DFT results

crystal; space group; system; functional; γ_surf [J/m^2]
TaW; Pm-3m; (110) surface, 9.2 Å film; MACE-MPA-0 (machine-learned potential); 2.96
příbramite (CuSbSe2); Pnma; (010) surface, 8.1 Å film; GGA-PBE; 0.17